Computed values

* zirconium(IV) carbide (ZrC) (space group Fm-3m, #225), palladium diffusion by exchange with a vacancy, substitutional on the C site, paired with V_C: r²SCAN magnetic moment of the palladium atom in the minimum-energy configuration 0 μB, relaxation volume in the lowest-energy state 15.7 Å3, d_min(Pd-Zr) in the lowest-energy configuration 2.51 Å